DFT results

Cu2NiPd3 (P4/mmm), neutral interstitial N (N_{i}), cell size N_atoms = 24 / HSEsol / total spin moment ms of the cell 2.753 Bohr magnetons / maximum spin magnetic moment on a single atom 1.290 Bohr magnetons
GaAl7As4Sb4 (R3m), neutral As vacancy (site 1 of 4), 48-atom cell / MGGAC / total spin moment ms of the cell 1 Bohr magnetons / maximum spin magnetic moment on a single atom 0.109 Bohr magnetons